HSE06 predicts that Zn_Al-Mg_Al in alpha-Al₂O₃ in R3̄c, no. 167 (charge -1, spin 1/2, about C1 symmetry, nucleus: O with 3 Al at 1.82 to 1.92 Å and 1 Zn at 1.95 Å, 2.66 Å from the atom with the most spin) (remark: HSE06, which gave the structure, may spread the hole too far) has an isotropic ¹⁷O hyperfine constant A_iso of -6.54 MHz, an anisotropic part b of the ¹⁷O hyperfine interaction (A∥ = a_iso + 2b) of -7.30 MHz, a nuclear quadrupole coupling constant of ¹⁷O of 2.51 MHz, a nuclear quadrupole coupling asymmetry η of 0.62, a site spin magnetisation (Voronoi-cell integration) of 0.039 electrons and a local s-channel spin population (PAW-sphere projection) of 0.001 electrons.
RPBE//rev-vdW-DF2 gives the reaction SiH₂I₂* → SiH₂I* + I* on Si-terminated CoSi₂(111) precovered with 6.3 CH₂CHCH₂ per nm² (lateral cell area: 1.12 nm²) (remark: not checked against measurements; the surface itself rearranges; the layer rearranges into a higher form than its reference, and a lower one may exist; the search may have missed a lower arrangement of the layer) a reaction energy with each species adsorbed separately of 2.52 eV.
ωB97M-V/SMD//B3LYP-D4 gives HF attack on a WO₂(OH)-OWO₂OH cluster representing WO₃ with W–O bond rupture in aqueous medium (6 additional explicit water molecules, 1 M etchant, alternative to the lowest pathway found, incoming group binds to the metal first) (remark: this method missed its lab check; the vibrations don't confirm a saddle; the metal has fewer neighbors than in many solids, so may react far more easily than its film; the metal may hold too few waters; ωB97M-V's barriers on metals are below measured ones; forms with a further bridge, which can be much lower, were left out) a maximum Gibbs energy rise from the reactants or any minimum to a later transition state at 25 °C of 70.0 kJ mol⁻¹.
r²SCAN+rVV10 gives the etch step HBr(g) → Br (on 2 La) + H (on 1 OH) (HBr splitting its H-Br bond, starting over La and O) on hydroxylated hexagonal La2O3(0001), with 10.0 OH per nm² (1.20 nm² slab model) (remark: not checked against measurements; no saddle was found; the surface has many forms, and lower ones may exist; the surface is metastable, as it has a lower form) a forward barrier from the starting geometry of the path of 0.00 eV.
RPBE on rescaled r²SCAN geometries predicts that an unsupported (111) film with a thickness of 1.24 nm, made of titanium silicide TiSi₂ in Fddd, no. 70 (shortest axis a, longest axis c, slab of 20 atomic planes terminated by Si on both sides, cut 0.28 Å above the next Si plane, top face carrying an ordered H layer at 4.4 atoms nm⁻², at 300 K with current in the [11̄0] direction) (remark: not checked against measurements; for the clean film: partly reconstructed from the ideal cut) has a ballistic conductance relative to the clean film along the same crystal direction of 0.700.
BEEF-vdW on rescaled rev-vdW-DF2 geometries predicts that inward diffusion of O at the Pt(111) surface (the most weakly bound atom of an adsorbed layer of 14.8 O atoms/nm² (7 per cell), with the others left on the surface, from its most stable site up to 2.15 Å deep to that 2.15 to 4.3 Å deep) (remark: not checked against measurements; a host atom moved far off its site; metastable, as a structure with a displaced host atom lies lower; the saddle leads to a state with a displaced host atom) has an overall energy barrier without zero-point correction of 1.62 eV.
RPBE//rev-vdW-DF2 predicts that the reaction Ir(CH2CHCHCH2)(Cp)* → Ir(Cp)* + CH2CHCHCH2* on Ir(211) precovered with 7.7 NH per nm² (lateral cell area: 1.82 nm²) (remark: the barrier may be too high, as the path starts above the reactants' lowest state; any barrier to entering the layer is left out) has a transition-state level on the energy profile, with the gas-phase reactant as zero of 1.04 eV.
r²SCAN on HSE06 geometries gives the Tc_Zr defect in monoclinic ZrO₂ in P2₁/c, no. 14 (charge 0, spin 3/2, about C1 symmetry, nucleus: Tc with 6 O at 1.94 to 2.16 Å, part of the defect and with the most spin) (remark: not checked against measurements) a CQ(⁹⁹Tc) of -11.6 MHz.